Within WC, AlScYN₃ [P3m1] is found to have a theoretical electronic band gap of 0.26 eV.